Relaxed structures from a DFT study of these cases:
- a 2-atom Mg cluster on α-cristobalite SiO2(101) with 4.9 F per nm²
- a single Mg adatom on α-cristobalite SiO2(101) with 4.9 F per nm²
- a 3-atom Mg cluster on α-cristobalite SiO2(101) with 4.9 F per nm²
- a 4-atom Mg cluster on α-cristobalite SiO2(101) with 4.9 F per nm²
- a 5-atom Mg cluster on α-cristobalite SiO2(101) with 4.9 F per nm²
- a 6-atom Mg cluster on α-cristobalite SiO2(101) with 4.9 F per nm²

They can include metastable forms and reference structures, such as a clean host or a free molecule. Learned potentials proposed many of the starting structures, and made any amorphous part.

A slab (F8H8MgO56Si32), relaxed in r2SCAN+rVV10 with the first 40 atoms held:
105
Lattice="12.8567 0 0 -2.0524 12.6918 0 0 0 26.7" pbc="T T F"
H 7.08 2.814 2
H 3.353 5.987 2
H -0.375 9.16 2
H 8.755 12.333 2
H 1.73 0.184 2.474
H 10.859 3.357 2.474
H 7.132 6.53 2.474
H 3.405 9.703 2.474
O 5.86 1.102 3.332
O 2.133 4.275 3.332
O 11.262 7.448 3.332
O 7.535 10.621 3.332
Si 6.589 2.542 3.355
Si 2.862 5.715 3.355
Si -0.866 8.888 3.355
Si 8.264 12.061 3.355
Si 2.254 0.294 3.843
O 9.267 0.518 3.774
Si 11.383 3.467 3.843
O 5.539 3.691 3.774
Si 7.656 6.64 3.843
O 1.812 6.864 3.774
Si 3.929 9.813 3.843
O 10.941 10.037 3.774
O 0 2.816 3.898
O 9.129 5.989 3.898
O 5.402 9.162 3.898
O 1.675 12.335 3.898
Si 5.232 0.017 4.345
O 2.383 1.84 4.29
Si 1.505 3.19 4.345
O 11.512 5.013 4.29
Si 10.634 6.363 4.345
O 7.785 8.186 4.29
Si 6.907 9.536 4.345
O 4.058 11.359 4.29
O 7.806 2.578 4.414
O 4.078 5.75 4.414
O 0.351 8.923 4.414
O 9.48 12.096 4.414
Si 9.104 1.718 4.846
Si 5.376 4.892 4.846
Si 1.649 8.065 4.846
Si 10.778 11.238 4.846
O 10.408 2.673 4.866
O 6.68 5.846 4.866
O 2.953 9.02 4.866
O -0.774 12.192 4.866
O 5.264 0.648 5.832
O 1.534 3.821 5.833
O 10.665 6.994 5.832
O 6.939 10.169 5.832
O 8.902 1.124 6.331
O 5.174 4.3 6.332
O 1.451 7.472 6.332
O 10.576 10.643 6.331
Si 4.711 0.376 7.323
O 0.242 2.115 7.326
Si 0.985 3.549 7.325
O 9.375 5.286 7.324
Si 10.114 6.722 7.324
O 5.649 8.455 7.314
Si 6.386 9.893 7.322
O 1.916 11.633 7.322
O 3.666 1.534 7.731
O -0.058 4.708 7.736
O 9.069 7.88 7.733
O 5.34 11.049 7.733
Si 9.516 1.278 7.819
Si 5.79 4.451 7.821
Si 2.063 7.628 7.822
Si -1.666 10.798 7.82
O 10.986 0.618 7.885
O 7.261 3.793 7.882
O 3.534 6.97 7.889
O -0.196 10.137 7.885
O 9.662 2.832 8.233
O 5.933 6.005 8.239
O 2.208 9.183 8.234
O -1.52 12.353 8.233
Si 12.493 0.993 8.309
Si 8.768 4.165 8.308
Si 5.043 7.341 8.309
Si 1.311 10.514 8.308
O 5.927 0.416 8.382
O 2.203 3.589 8.382
O 11.33 6.765 8.383
O 7.602 9.936 8.382
O 8.533 0.505 8.834
Si 3.505 2.737 8.797
O 4.814 3.67 8.835
Si -0.223 5.915 8.797
O 1.076 6.861 8.835
Si 8.905 9.085 8.795
O 10.208 10.027 8.835
Si 5.178 12.256 8.795
F 12.524 1.552 9.778
F 8.799 4.725 9.776
F 5.091 7.922 9.769
F 1.342 11.075 9.776
F 3.294 2.138 10.229
F -0.437 5.33 10.235
F 8.695 8.497 10.232
F 4.967 11.669 10.232
Mg 3.125 5.607 12.031

A slab (F8H8MgO56Si32), relaxed in r2SCAN+rVV10 with the first 40 atoms held:
105
Lattice="12.8567 0 0 -2.0524 12.6918 0 0 0 26.7" pbc="T T F"
H 7.08 2.814 2
H 3.353 5.987 2
H -0.375 9.16 2
H 8.755 12.333 2
H 1.73 0.184 2.474
H 10.859 3.357 2.474
H 7.132 6.53 2.474
H 3.405 9.703 2.474
O 5.86 1.102 3.332
O 2.133 4.275 3.332
O 11.262 7.448 3.332
O 7.535 10.621 3.332
Si 6.589 2.542 3.355
Si 2.862 5.715 3.355
Si -0.866 8.888 3.355
Si 8.264 12.061 3.355
Si 2.254 0.294 3.843
O 9.267 0.518 3.774
Si 11.383 3.467 3.843
O 5.539 3.691 3.774
Si 7.656 6.64 3.843
O 1.812 6.864 3.774
Si 3.929 9.813 3.843
O 10.941 10.037 3.774
O 0 2.816 3.898
O 9.129 5.989 3.898
O 5.402 9.162 3.898
O 1.675 12.335 3.898
Si 5.232 0.017 4.345
O 2.383 1.84 4.29
Si 1.505 3.19 4.345
O 11.512 5.013 4.29
Si 10.634 6.363 4.345
O 7.785 8.186 4.29
Si 6.907 9.536 4.345
O 4.058 11.359 4.29
O 7.806 2.578 4.414
O 4.078 5.75 4.414
O 0.351 8.923 4.414
O 9.48 12.096 4.414
Si 9.103 1.718 4.846
Si 5.376 4.891 4.846
Si 1.649 8.064 4.846
Si 10.779 11.238 4.846
O 10.408 2.673 4.866
O 6.68 5.847 4.866
O 2.953 9.02 4.866
O -0.774 12.193 4.865
O 5.264 0.65 5.832
O 1.536 3.823 5.832
O 10.663 6.994 5.833
O 6.937 10.166 5.833
O 8.902 1.124 6.331
O 5.175 4.297 6.331
O 1.447 7.47 6.331
O 10.582 10.643 6.331
Si 4.712 0.379 7.323
O 0.238 2.12 7.321
Si 0.983 3.553 7.323
O 9.372 5.289 7.327
Si 10.112 6.725 7.324
O 5.642 8.462 7.325
Si 6.385 9.897 7.324
O 1.918 11.636 7.321
O 3.667 1.538 7.731
O -0.059 4.714 7.732
O 9.066 7.882 7.733
O 5.341 11.057 7.732
Si 9.515 1.28 7.82
Si 5.788 4.453 7.82
Si 2.062 7.627 7.819
Si -1.663 10.802 7.821
O 10.986 0.619 7.886
O 7.259 3.792 7.886
O 3.531 6.963 7.885
O -0.192 10.142 7.894
O 9.662 2.835 8.231
O 5.935 6.008 8.231
O 2.212 9.182 8.228
O -1.518 12.359 8.227
Si 12.493 0.998 8.306
Si 8.766 4.167 8.31
Si 5.038 7.34 8.309
Si 1.318 10.515 8.309
O 5.928 0.421 8.382
O 2.199 3.593 8.383
O 11.329 6.769 8.382
O 7.6 9.939 8.384
O 8.533 0.511 8.836
Si 3.502 2.742 8.795
O 4.805 3.684 8.836
Si -0.224 5.918 8.796
O 1.078 6.86 8.837
Si 8.904 9.088 8.796
O 10.207 10.029 8.83
Si 5.178 12.261 8.796
F 12.527 1.563 9.773
F 8.798 4.724 9.779
F 5.07 7.898 9.778
F 1.367 11.076 9.777
F 3.291 2.152 10.231
F -0.435 5.328 10.231
F 8.696 8.5 10.233
F 4.966 11.672 10.232
Mg -1.553 11.378 12.306

A slab (F8H8MgO56Si32), relaxed in PBEsol with the first 40 atoms held:
105
Lattice="12.8567 0 0 -2.0524 12.6918 0 0 0 26.7" pbc="T T F"
H 7.08 2.814 2
H 3.353 5.987 2
H -0.375 9.16 2
H 8.755 12.333 2
H 1.73 0.184 2.474
H 10.859 3.357 2.474
H 7.132 6.53 2.474
H 3.405 9.703 2.474
O 5.86 1.102 3.332
O 2.133 4.275 3.332
O 11.262 7.448 3.332
O 7.535 10.621 3.332
Si 6.589 2.542 3.355
Si 2.862 5.715 3.355
Si -0.866 8.888 3.355
Si 8.264 12.061 3.355
Si 2.254 0.294 3.843
O 9.267 0.518 3.774
Si 11.383 3.467 3.843
O 5.539 3.691 3.774
Si 7.656 6.64 3.843
O 1.812 6.864 3.774
Si 3.929 9.813 3.843
O 10.941 10.037 3.774
O 0 2.816 3.898
O 9.129 5.989 3.898
O 5.402 9.162 3.898
O 1.675 12.335 3.898
Si 5.232 0.017 4.345
O 2.383 1.84 4.29
Si 1.505 3.19 4.345
O 11.512 5.013 4.29
Si 10.634 6.363 4.345
O 7.785 8.186 4.29
Si 6.907 9.536 4.345
O 4.058 11.359 4.29
O 7.806 2.578 4.414
O 4.078 5.75 4.414
O 0.351 8.923 4.414
O 9.48 12.096 4.414
Si 9.106 1.718 4.858
O 10.414 2.675 4.883
Si 5.379 4.891 4.859
O 6.687 5.848 4.883
Si 1.652 8.064 4.859
O 2.959 9.022 4.882
Si 10.781 11.237 4.858
O -0.768 12.194 4.883
O 5.263 0.641 5.845
O 1.533 3.814 5.845
O 10.664 6.988 5.845
O 6.938 10.162 5.844
O 8.904 1.129 6.354
O 5.176 4.305 6.356
O 1.453 7.477 6.356
O 10.578 10.649 6.355
Si 4.716 0.386 7.348
Si 10.119 6.732 7.349
Si 6.392 9.902 7.347
O 0.239 2.124 7.378
Si 0.991 3.559 7.35
O 9.373 5.295 7.376
O 5.647 8.464 7.366
O 1.914 11.642 7.374
O 3.668 1.553 7.748
Si 9.522 1.286 7.85
O -0.056 4.728 7.754
O 9.071 7.899 7.75
O 5.342 11.068 7.751
O 10.991 0.607 7.92
O 7.266 3.782 7.917
Si 5.796 4.46 7.851
O 3.539 6.959 7.924
Si 2.07 7.637 7.852
O -0.191 10.127 7.92
Si -1.66 10.807 7.85
O 9.684 2.841 8.276
O 5.956 6.014 8.281
O 2.231 9.193 8.276
O -1.498 12.362 8.275
O 5.936 0.445 8.413
Si 12.495 0.997 8.365
O 2.211 3.618 8.414
Si 8.769 4.169 8.364
O 11.338 6.794 8.414
Si 5.045 7.345 8.365
O 7.61 9.964 8.413
Si 1.313 10.517 8.365
Si 3.51 2.75 8.831
Si -0.218 5.928 8.831
Si 8.91 9.098 8.83
Si 5.183 12.268 8.829
O 8.542 0.521 8.883
O 4.823 3.687 8.884
O 1.085 6.877 8.884
O 10.217 10.043 8.884
F 12.515 1.537 9.849
F 8.79 4.71 9.848
F 5.082 7.908 9.841
F 1.333 11.061 9.848
F 3.29 2.145 10.27
F -0.441 5.337 10.275
F 8.691 8.505 10.272
F 4.964 11.677 10.272
Mg 3.118 5.604 12.087

A slab (F8H8MgO56Si32), relaxed in rev-vdW-DF2 with the first 40 atoms held:
105
Lattice="12.8567 0 0 -2.0524 12.6918 0 0 0 26.7" pbc="T T F"
H 7.08 2.814 2
H 3.353 5.987 2
H -0.375 9.16 2
H 8.755 12.333 2
H 1.73 0.184 2.474
H 10.859 3.357 2.474
H 7.132 6.53 2.474
H 3.405 9.703 2.474
O 5.86 1.102 3.332
O 2.133 4.275 3.332
O 11.262 7.448 3.332
O 7.535 10.621 3.332
Si 6.589 2.542 3.355
Si 2.862 5.715 3.355
Si -0.866 8.888 3.355
Si 8.264 12.061 3.355
Si 2.254 0.294 3.843
O 9.267 0.518 3.774
Si 11.383 3.467 3.843
O 5.539 3.691 3.774
Si 7.656 6.64 3.843
O 1.812 6.864 3.774
Si 3.929 9.813 3.843
O 10.941 10.037 3.774
O 0 2.816 3.898
O 9.129 5.989 3.898
O 5.402 9.162 3.898
O 1.675 12.335 3.898
Si 5.232 0.017 4.345
O 2.383 1.84 4.29
Si 1.505 3.19 4.345
O 11.512 5.013 4.29
Si 10.634 6.363 4.345
O 7.785 8.186 4.29
Si 6.907 9.536 4.345
O 4.058 11.359 4.29
O 7.806 2.578 4.414
O 4.078 5.75 4.414
O 0.351 8.923 4.414
O 9.48 12.096 4.414
Si 9.105 1.715 4.865
O 10.416 2.674 4.893
Si 5.377 4.888 4.865
O 6.688 5.847 4.892
Si 1.651 8.061 4.865
O 2.961 9.021 4.892
Si 10.779 11.234 4.865
O -0.766 12.193 4.893
O 5.264 0.655 5.844
O 1.534 3.827 5.844
O 10.665 7.001 5.844
O 6.939 10.176 5.843
O 8.893 1.111 6.357
O 5.165 4.287 6.358
O 1.442 7.459 6.358
O 10.567 10.631 6.357
Si 4.697 0.383 7.34
O 0.231 2.108 7.343
Si 0.971 3.556 7.342
O 9.364 5.279 7.342
Si 10.1 6.729 7.341
O 5.639 8.448 7.332
Si 6.372 9.899 7.339
O 1.906 11.627 7.34
O 3.634 1.542 7.741
O -0.09 4.716 7.747
O 9.037 7.888 7.743
O 5.308 11.057 7.744
O 10.988 0.578 7.918
Si 9.518 1.263 7.854
O 7.263 3.753 7.915
Si 5.791 4.437 7.856
O 3.536 6.929 7.923
Si 2.065 7.614 7.856
O -0.194 10.097 7.919
Si -1.664 10.784 7.854
Si 12.498 0.982 8.348
O 9.691 2.824 8.271
Si 8.773 4.155 8.346
O 5.963 5.997 8.277
Si 5.048 7.33 8.347
O 2.237 9.176 8.272
Si 1.316 10.503 8.347
O -1.491 12.345 8.271
O 5.908 0.44 8.421
O 2.184 3.613 8.421
O 11.311 6.788 8.422
O 7.583 9.959 8.421
Si 3.484 2.737 8.834
Si -0.244 5.915 8.834
Si 8.884 9.085 8.833
Si 5.157 12.256 8.832
O 8.527 0.502 8.886
O 4.807 3.667 8.886
O 1.07 6.858 8.886
O 10.202 10.024 8.887
F 12.525 1.549 9.828
F 8.801 4.722 9.826
F 5.092 7.92 9.819
F 1.343 11.073 9.826
F 3.263 2.12 10.273
F -0.468 5.312 10.278
F 8.664 8.479 10.275
F 4.936 11.651 10.275
Mg 3.11 5.597 12.078

A slab (F8H8Mg2O56Si32), relaxed in r2SCAN+rVV10 with the first 40 atoms held:
106
Lattice="12.8567 0 0 -2.0524 12.6918 0 0 0 26.7" pbc="T T F"
H 7.08 2.814 2
H 3.353 5.987 2
H -0.375 9.16 2
H 8.755 12.333 2
H 1.73 0.184 2.474
H 10.859 3.357 2.474
H 7.132 6.53 2.474
H 3.405 9.703 2.474
O 5.86 1.102 3.332
O 2.133 4.275 3.332
O 11.262 7.448 3.332
O 7.535 10.621 3.332
Si 6.589 2.542 3.355
Si 2.862 5.715 3.355
Si -0.866 8.888 3.355
Si 8.264 12.061 3.355
Si 2.254 0.294 3.843
O 9.267 0.518 3.774
Si 11.383 3.467 3.843
O 5.539 3.691 3.774
Si 7.656 6.64 3.843
O 1.812 6.864 3.774
Si 3.929 9.813 3.843
O 10.941 10.037 3.774
O 0 2.816 3.898
O 9.129 5.989 3.898
O 5.402 9.162 3.898
O 1.675 12.335 3.898
Si 5.232 0.017 4.345
O 2.383 1.84 4.29
Si 1.505 3.19 4.345
O 11.512 5.013 4.29
Si 10.634 6.363 4.345
O 7.785 8.186 4.29
Si 6.907 9.536 4.345
O 4.058 11.359 4.29
O 7.806 2.578 4.414
O 4.078 5.75 4.414
O 0.351 8.923 4.414
O 9.48 12.096 4.414
Si 9.104 1.719 4.845
Si 5.376 4.891 4.846
Si 1.649 8.065 4.845
Si 10.778 11.237 4.846
O 10.408 2.674 4.866
O 6.68 5.847 4.866
O 2.953 9.019 4.866
O -0.774 12.192 4.866
O 5.26 0.647 5.833
O 1.537 3.822 5.832
O 10.662 6.994 5.833
O 6.939 10.165 5.833
O 8.905 1.127 6.331
O 5.177 4.298 6.332
O 1.446 7.47 6.33
O 10.575 10.645 6.332
Si 4.703 0.374 7.322
O 0.24 2.11 7.31
Si 0.98 3.547 7.32
O 9.367 5.284 7.317
Si 10.107 6.721 7.323
O 5.639 8.457 7.318
Si 6.381 9.891 7.321
O 1.907 11.631 7.32
O 3.662 1.534 7.733
O -0.066 4.704 7.729
O 9.064 7.879 7.735
O 5.332 11.048 7.723
Si 9.514 1.28 7.822
Si 5.784 4.453 7.824
Si 2.056 7.624 7.821
Si -1.672 10.798 7.823
O 10.985 0.623 7.892
O 7.255 3.794 7.894
O 3.527 6.964 7.889
O -0.202 10.136 7.891
O 9.655 2.833 8.242
O 5.93 6.008 8.237
O 2.201 9.179 8.234
O -1.523 12.353 8.236
Si 12.495 0.997 8.307
Si 8.764 4.17 8.311
Si 5.034 7.34 8.309
Si 1.306 10.512 8.309
O 5.918 0.41 8.383
O 2.191 3.585 8.385
O 11.323 6.759 8.383
O 7.593 9.933 8.385
O 8.527 0.498 8.825
Si 3.497 2.738 8.798
O 4.796 3.684 8.835
Si -0.229 5.909 8.794
O 1.072 6.852 8.834
Si 8.898 9.085 8.799
O 10.201 10.027 8.836
Si 5.17 12.251 8.788
F 12.546 1.578 9.768
F 8.814 4.749 9.773
F 5.069 7.906 9.774
F 1.345 11.074 9.776
F 3.288 2.148 10.234
F -0.438 5.318 10.23
F 8.689 8.493 10.234
F 4.964 11.65 10.223
Mg 7.384 2.226 12.117
Mg 10.099 0.03 12.175

A slab (F8H8Mg2O56Si32), relaxed in r2SCAN+rVV10 with the first 40 atoms held:
106
Lattice="12.8567 0 0 -2.0524 12.6918 0 0 0 26.7" pbc="T T F"
H 7.08 2.814 2
H 3.353 5.987 2
H -0.375 9.16 2
H 8.755 12.333 2
H 1.73 0.184 2.474
H 10.859 3.357 2.474
H 7.132 6.53 2.474
H 3.405 9.703 2.474
O 5.86 1.102 3.332
O 2.133 4.275 3.332
O 11.262 7.448 3.332
O 7.535 10.621 3.332
Si 6.589 2.542 3.355
Si 2.862 5.715 3.355
Si -0.866 8.888 3.355
Si 8.264 12.061 3.355
Si 2.254 0.294 3.843
O 9.267 0.518 3.774
Si 11.383 3.467 3.843
O 5.539 3.691 3.774
Si 7.656 6.64 3.843
O 1.812 6.864 3.774
Si 3.929 9.813 3.843
O 10.941 10.037 3.774
O 0 2.816 3.898
O 9.129 5.989 3.898
O 5.402 9.162 3.898
O 1.675 12.335 3.898
Si 5.232 0.017 4.345
O 2.383 1.84 4.29
Si 1.505 3.19 4.345
O 11.512 5.013 4.29
Si 10.634 6.363 4.345
O 7.785 8.186 4.29
Si 6.907 9.536 4.345
O 4.058 11.359 4.29
O 7.806 2.578 4.414
O 4.078 5.75 4.414
O 0.351 8.923 4.414
O 9.48 12.096 4.414
Si 9.103 1.718 4.846
Si 5.376 4.891 4.847
Si 1.649 8.065 4.845
Si 10.778 11.237 4.846
O 10.408 2.673 4.867
O 6.68 5.846 4.866
O 2.953 9.02 4.866
O -0.774 12.192 4.866
O 5.262 0.649 5.832
O 1.536 3.819 5.833
O 10.663 6.993 5.833
O 6.939 10.168 5.832
O 8.901 1.123 6.33
O 5.173 4.3 6.333
O 1.45 7.474 6.332
O 10.578 10.643 6.332
Si 4.708 0.371 7.321
O 0.242 2.106 7.318
Si 0.983 3.542 7.322
O 9.371 5.281 7.321
Si 10.11 6.718 7.323
O 5.652 8.45 7.313
Si 6.387 9.889 7.322
O 1.92 11.624 7.312
O 3.661 1.525 7.736
O -0.068 4.697 7.729
O 9.066 7.874 7.736
O 5.338 11.043 7.734
Si 9.513 1.275 7.82
Si 5.786 4.448 7.823
Si 2.062 7.624 7.821
Si -1.667 10.796 7.823
O 10.984 0.615 7.885
O 7.258 3.789 7.884
O 3.534 6.969 7.886
O -0.195 10.138 7.889
O 9.658 2.829 8.236
O 5.931 6.001 8.243
O 2.203 9.176 8.245
O -1.523 12.35 8.238
Si 12.491 0.991 8.307
Si 8.764 4.163 8.308
Si 5.043 7.339 8.308
Si 1.312 10.514 8.308
O 5.925 0.41 8.381
O 2.197 3.583 8.383
O 11.328 6.756 8.382
O 7.601 9.932 8.384
O 8.531 0.5 8.833
Si 3.5 2.732 8.8
O 4.807 3.667 8.833
Si -0.227 5.903 8.79
O 1.079 6.839 8.825
Si 8.904 9.081 8.799
O 10.206 10.023 8.835
Si 5.175 12.251 8.795
F 12.522 1.558 9.773
F 8.799 4.725 9.775
F 5.086 7.923 9.768
F 1.357 11.098 9.768
F 3.288 2.137 10.234
F -0.437 5.309 10.227
F 8.693 8.494 10.236
F 4.965 11.665 10.232
Mg 2.87 5.953 12.045
Mg 0.429 8.405 12.237

A slab (F8H8Mg2O56Si32), relaxed in r2SCAN+rVV10 with the first 40 atoms held:
106
Lattice="12.8567 0 0 -2.0524 12.6918 0 0 0 26.7" pbc="T T F"
H 7.08 2.814 2
H 3.353 5.987 2
H -0.375 9.16 2
H 8.755 12.333 2
H 1.73 0.184 2.474
H 10.859 3.357 2.474
H 7.132 6.53 2.474
H 3.405 9.703 2.474
O 5.86 1.102 3.332
O 2.133 4.275 3.332
O 11.262 7.448 3.332
O 7.535 10.621 3.332
Si 6.589 2.542 3.355
Si 2.862 5.715 3.355
Si -0.866 8.888 3.355
Si 8.264 12.061 3.355
Si 2.254 0.294 3.843
O 9.267 0.518 3.774
Si 11.383 3.467 3.843
O 5.539 3.691 3.774
Si 7.656 6.64 3.843
O 1.812 6.864 3.774
Si 3.929 9.813 3.843
O 10.941 10.037 3.774
O 0 2.816 3.898
O 9.129 5.989 3.898
O 5.402 9.162 3.898
O 1.675 12.335 3.898
Si 5.232 0.017 4.345
O 2.383 1.84 4.29
Si 1.505 3.19 4.345
O 11.512 5.013 4.29
Si 10.634 6.363 4.345
O 7.785 8.186 4.29
Si 6.907 9.536 4.345
O 4.058 11.359 4.29
O 7.806 2.578 4.414
O 4.078 5.75 4.414
O 0.351 8.923 4.414
O 9.48 12.096 4.414
Si 9.104 1.718 4.847
Si 5.376 4.892 4.846
Si 1.649 8.065 4.846
Si 10.779 11.238 4.845
O 10.408 2.673 4.866
O 6.68 5.847 4.866
O 2.953 9.02 4.866
O -0.774 12.193 4.866
O 5.264 0.648 5.833
O 1.538 3.823 5.831
O 10.664 6.992 5.833
O 6.937 10.166 5.833
O 8.902 1.123 6.332
O 5.173 4.296 6.331
O 1.446 7.473 6.333
O 10.578 10.646 6.331
Si 4.711 0.37 7.322
O 0.241 2.106 7.305
Si 0.979 3.544 7.318
O 9.366 5.282 7.321
Si 10.112 6.715 7.323
O 5.644 8.455 7.322
Si 6.383 9.892 7.323
O 1.923 11.623 7.316
O 3.662 1.524 7.734
O -0.069 4.698 7.729
O 9.065 7.872 7.733
O 5.339 11.049 7.735
Si 9.514 1.277 7.822
Si 5.784 4.448 7.821
Si 2.058 7.62 7.823
Si -1.666 10.799 7.82
O 10.985 0.618 7.89
O 7.254 3.786 7.889
O 3.53 6.963 7.885
O -0.195 10.141 7.888
O 9.658 2.832 8.237
O 5.931 6.002 8.237
O 2.201 9.172 8.247
O -1.524 12.352 8.242
Si 12.493 0.997 8.304
Si 8.762 4.164 8.309
Si 5.037 7.336 8.308
Si 1.314 10.511 8.31
O 5.924 0.413 8.385
O 2.192 3.58 8.383
O 11.326 6.754 8.385
O 7.598 9.931 8.384
O 8.531 0.506 8.836
Si 3.498 2.732 8.794
O 4.799 3.676 8.834
Si -0.228 5.901 8.797
O 1.081 6.835 8.833
Si 8.902 9.08 8.792
O 10.207 10.019 8.827
Si 5.176 12.255 8.798
F 12.54 1.585 9.763
F 8.796 4.728 9.776
F 5.072 7.899 9.776
F 1.356 11.095 9.771
F 3.289 2.144 10.232
F -0.438 5.3 10.228
F 8.695 8.489 10.23
F 4.967 11.666 10.234
Mg -0.718 8.964 12.012
Mg 9.801 11.537 12.267

A slab (F8H8Mg2O56Si32), relaxed in PBEsol with the first 40 atoms held:
106
Lattice="12.8567 0 0 -2.0524 12.6918 0 0 0 26.7" pbc="T T F"
H 7.08 2.814 2
H 3.353 5.987 2
H -0.375 9.16 2
H 8.755 12.333 2
H 1.73 0.184 2.474
H 10.859 3.357 2.474
H 7.132 6.53 2.474
H 3.405 9.703 2.474
O 5.86 1.102 3.332
O 2.133 4.275 3.332
O 11.262 7.448 3.332
O 7.535 10.621 3.332
Si 6.589 2.542 3.355
Si 2.862 5.715 3.355
Si -0.866 8.888 3.355
Si 8.264 12.061 3.355
Si 2.254 0.294 3.843
O 9.267 0.518 3.774
Si 11.383 3.467 3.843
O 5.539 3.691 3.774
Si 7.656 6.64 3.843
O 1.812 6.864 3.774
Si 3.929 9.813 3.843
O 10.941 10.037 3.774
O 0 2.816 3.898
O 9.129 5.989 3.898
O 5.402 9.162 3.898
O 1.675 12.335 3.898
Si 5.232 0.017 4.345
O 2.383 1.84 4.29
Si 1.505 3.19 4.345
O 11.512 5.013 4.29
Si 10.634 6.363 4.345
O 7.785 8.186 4.29
Si 6.907 9.536 4.345
O 4.058 11.359 4.29
O 7.806 2.578 4.414
O 4.078 5.75 4.414
O 0.351 8.923 4.414
O 9.48 12.096 4.414
Si 9.106 1.718 4.858
O 10.414 2.675 4.883
Si 5.379 4.891 4.859
O 6.687 5.848 4.883
Si 1.652 8.064 4.858
O 2.96 9.022 4.883
Si 10.781 11.236 4.859
O -0.768 12.194 4.883
O 5.261 0.643 5.845
O 1.535 3.813 5.845
O 10.662 6.986 5.846
O 6.938 10.161 5.845
O 8.903 1.129 6.354
O 5.175 4.305 6.356
O 1.451 7.479 6.355
O 10.58 10.649 6.356
Si 4.714 0.381 7.347
Si 0.988 3.551 7.347
Si 10.116 6.728 7.349
Si 6.392 9.899 7.348
O 0.24 2.115 7.37
O 9.369 5.29 7.373
O 5.649 8.459 7.365
O 1.917 11.633 7.363
O -0.065 4.716 7.746
O 3.663 1.544 7.753
O 9.068 7.894 7.754
O 5.34 11.062 7.752
O 10.989 0.605 7.919
Si 9.519 1.283 7.851
O 7.262 3.779 7.919
Si 5.792 4.456 7.854
O 3.539 6.958 7.921
Si 2.069 7.633 7.851
O -0.191 10.127 7.924
Si -1.661 10.804 7.853
O 9.681 2.838 8.278
O 5.953 6.011 8.286
O 2.225 9.186 8.287
O -1.501 12.359 8.281
O 5.933 0.438 8.413
Si 12.493 0.994 8.364
O 2.205 3.612 8.415
Si 8.766 4.166 8.364
O 11.336 6.785 8.413
Si 5.045 7.342 8.364
O 7.609 9.96 8.415
Si 1.314 10.517 8.364
Si 3.504 2.744 8.834
Si -0.223 5.915 8.824
Si 8.909 9.093 8.834
Si 5.18 12.263 8.829
O 8.54 0.516 8.882
O 4.816 3.683 8.883
O 1.088 6.855 8.874
O 10.215 10.039 8.884
F 12.513 1.544 9.844
F 8.789 4.711 9.846
F 5.076 7.909 9.839
F 1.348 11.083 9.839
F 3.285 2.145 10.274
F -0.441 5.317 10.267
F 8.689 8.502 10.276
F 4.961 11.672 10.273
Mg 2.864 5.95 12.101
Mg 0.422 8.402 12.293

A slab (F8H8Mg2O56Si32), relaxed in rev-vdW-DF2 with the first 40 atoms held:
106
Lattice="12.8567 0 0 -2.0524 12.6918 0 0 0 26.7" pbc="T T F"
H 7.08 2.814 2
H 3.353 5.987 2
H -0.375 9.16 2
H 8.755 12.333 2
H 1.73 0.184 2.474
H 10.859 3.357 2.474
H 7.132 6.53 2.474
H 3.405 9.703 2.474
O 5.86 1.102 3.332
O 2.133 4.275 3.332
O 11.262 7.448 3.332
O 7.535 10.621 3.332
Si 6.589 2.542 3.355
Si 2.862 5.715 3.355
Si -0.866 8.888 3.355
Si 8.264 12.061 3.355
Si 2.254 0.294 3.843
O 9.267 0.518 3.774
Si 11.383 3.467 3.843
O 5.539 3.691 3.774
Si 7.656 6.64 3.843
O 1.812 6.864 3.774
Si 3.929 9.813 3.843
O 10.941 10.037 3.774
O 0 2.816 3.898
O 9.129 5.989 3.898
O 5.402 9.162 3.898
O 1.675 12.335 3.898
Si 5.232 0.017 4.345
O 2.383 1.84 4.29
Si 1.505 3.19 4.345
O 11.512 5.013 4.29
Si 10.634 6.363 4.345
O 7.785 8.186 4.29
Si 6.907 9.536 4.345
O 4.058 11.359 4.29
O 7.806 2.578 4.414
O 4.078 5.75 4.414
O 0.351 8.923 4.414
O 9.48 12.096 4.414
Si 9.105 1.715 4.864
O 10.416 2.674 4.892
Si 5.377 4.888 4.865
O 6.688 5.847 4.892
Si 1.65 8.061 4.864
O 2.961 9.021 4.892
Si 10.779 11.234 4.865
O -0.767 12.194 4.892
O 5.263 0.654 5.844
O 1.537 3.824 5.845
O 10.663 6.997 5.845
O 6.939 10.172 5.844
O 8.892 1.111 6.356
O 5.165 4.286 6.358
O 1.438 7.46 6.356
O 10.568 10.631 6.358
Si 4.694 0.372 7.338
O 0.23 2.096 7.333
Si 0.969 3.544 7.339
O 9.359 5.271 7.337
Si 10.097 6.72 7.341
O 5.639 8.44 7.328
Si 6.372 9.891 7.339
O 1.907 11.613 7.326
O 3.629 1.528 7.746
O -0.098 4.701 7.739
O 9.034 7.878 7.747
O 5.306 11.046 7.745
O 10.984 0.575 7.921
Si 9.513 1.259 7.856
O 7.257 3.748 7.92
Si 5.785 4.432 7.858
O 3.533 6.925 7.917
Si 2.061 7.606 7.855
O -0.196 10.096 7.922
Si -1.668 10.779 7.858
Si 12.495 0.979 8.347
O 9.684 2.819 8.277
Si 8.767 4.151 8.347
O 5.957 5.992 8.282
Si 5.044 7.326 8.345
O 2.23 9.165 8.281
Si 1.315 10.499 8.345
O -1.497 12.34 8.279
O 5.903 0.425 8.422
O 2.176 3.599 8.424
O 11.308 6.774 8.422
O 7.58 9.947 8.424
Si 3.478 2.726 8.837
Si -0.248 5.898 8.829
Si 8.883 9.076 8.837
Si 5.153 12.245 8.833
O 8.522 0.494 8.883
O 4.797 3.662 8.884
O 1.071 6.834 8.88
O 10.198 10.016 8.886
F 12.525 1.558 9.822
F 8.8 4.726 9.825
F 5.08 7.918 9.816
F 1.357 11.092 9.816
F 3.26 2.114 10.277
F -0.466 5.287 10.271
F 8.665 8.47 10.28
F 4.936 11.64 10.277
Mg 2.938 5.937 12.223
Mg 0.355 8.492 12.383
